Computed values

## ilmenite-type ZnMnO₃
AM05 results
maximum site-projected spin moment: 2.752 μB